According to PW91, Al<sub>2</sub>PAs in No. 160 has a calculated band-gap energy of 1.33 eV.
According to DFT-LDA, Hf3Nb2Se8Te2 in P3m1 (remark: doubtful: it includes the strain energy of another functional's geometry) has an E<sub>f</sub> of -0.99 eV atom⁻¹.
At the GGA-PBEsol level, GeSi<sub>3</sub>O<sub>8</sub> in No. 71 (under +2.25% shear between [010] and [100]) shows a strain-induced change in total energy of 2.956 meV atom⁻¹ and a shear stress τ of 5.069 GPa.
According to GGA-PBE, Ru<sub>5</sub>Pt<sub>3</sub> in No. 25 (+2% [100] uniaxial strain, lateral dimensions fixed) has an average nearest-neighbor distance of 2.697 Å, a distance from platinum to the closest atom in its first coordination shell of 2.692 Å and a distance from platinum to the furthest atom in its first coordination sphere of 2.893 Å.
According to DFT-LDA, epsilon-Ag<sub>3</sub>Sn ((010)-plane biaxial strain: +1.5%) has a N(E) within ~0.2 eV of E<sub>F</sub> of 0.273 states/eV per atom.
At the DFT-LDA level, InGa<sub>2</sub>BSb<sub>4</sub> in No. 156 (remark: doubtful) shows a N(E) within ~0.2 eV of E<sub>F</sub> of 0.119 states/eV per atom.
According to MACE-MPA-0 (machine-learned potential), TiNbO<sub>4</sub> in No. 115 (3 GPa) has a volume of 10.5 Å^3/atom.
At the PBE0 level, In<sub>4</sub>N<sub>3</sub>P in No. 215 (remark: doubtful: the run may have ended in a false, metastable or unconverged electronic or spin state) shows a calculated band-gap energy of 0.00 eV.